DFT results

According to r2SCAN, PdAu5Zn6 (Immm) has an ε<sub>2</sub>^inter(3 eV) of 9.3 and an ε<sub>2</sub>^inter(5 eV) of 4.5. At the r2SCAN level, cubic InCuRhMg (#216) shows an ε<sub>2</sub>^inter(3 eV) of 11 and an ε<sub>2</sub>^inter(5 eV) of 6.6.